tetragonal ordered Ge2.5Si0.5N4 (I-4, #82)
functional: PBE
remark: doubtful
harmonic average of the effective mass of holes over crystal directions: 1.454 m_0

cubic TaWMoAl (F-43m, #216)
functional: PBE
crystallographic density Dx: 12.46 g/cm³
average distance from each atom to its closest neighbor: 2.764 Å
a-axis length: 6.383 Å
mean bond length between the Ta site and its 8 nearest neighbours: 2.764 Å

ordered W0.5Mo0.5S2, 2D sheet
functional: HSE06@PBE
E_vac − E_CBM: 3.74 eV

monoclinic ordered Zn0.5Cd0.5SiO3 (Cm, #8)
functional: PBEsol
a-axis length: 11.53 Å
b: 2.836 Å
c: 5.968 Å
crystallographic density Dx: 5.692 g/cm³
average distance from each atom to its closest neighbor: 1.826 Å
cell angle beta (conventional cell): 99.42 degrees

orthorhombic ordered In0.5Ga0.5Se0.25Te0.75 (Fmm2, #42), ε_biax = +2.4% in the (001) plane
functional: PBE
calculated band gap Eg: 0.00 eV

trigonal ordered ZnS0.5Se0.5 (P3m1, #156), ε_biax = -0.5% in the (0001) plane
functional: r²SCAN
remark: without LO-TO splitting
highest phonon wavenumber at q = 0 (without LO–TO splitting): 303 1/cm

cubic Ti (Fm-3m, #225)
functional: optB88-vdW
polycrystalline longitudinal sound velocity: 5.851 km s⁻¹
polycrystalline shear wave velocity: 2.771 km s⁻¹
elastic Debye temperature θD: 360.9 K
measured: Ti (P63/mmc): longitudinal speed of sound 6070 m/s (298 K), transverse speed of sound 3.12 km/s (commercially pure); Ti (hcp, P63/mmc): Debye temperature 420 K (determined near 4 K)

tetragonal SrFe2P2 (I4/mmm, #139), in the unit cell of SrFe2As2
functional: PBEsol
density of electronic states g(E) within roughly 0.2 eV on either side of the Fermi level: 0.454 states/eV per atom
ħω_p (directional average): 3.161 eV
ωp (basal plane): 3.246 eV
free-carrier plasma energy in the c direction: 2.983 eV
orientation-averaged ρλ product: 20.30 10⁻¹⁶ Ω m²
basal-plane resistivity scaling figure of merit (ρ0λ): 20.18 10⁻¹⁶ Ω m²

Cu2SiO4 (I41/amd)
functional: PBE
calculated band gap Eg: 0.00 eV

face-centered cubic Ni
functional: PBEsol
density of electronic states g(E) within roughly 0.2 eV on either side of the Fermi level: 1.633 states/eV per atom
⟨vF⟩: 2.874 10⁵ m/s
spin polarization P close to the Fermi level: -79.17 %
G_VRH: 104.2 GPa
Hill-averaged Young's modulus: 270.9 GPa
C11: 309.5 GPa
measured: shear modulus 79 GPa (soft-annealed), Young's modulus 206 GPa (293 K), C11 247 GPa (fcc)

Li5Cl4Br (R-3m)
functional: PBE
bulk modulus K: 30 GPa

rhombohedral Hf4Zr3N7 (R-3m, #166)
functional: PET-OMAD-S (machine-learned potential)
mean atomic volume: 11.6 A^3/atom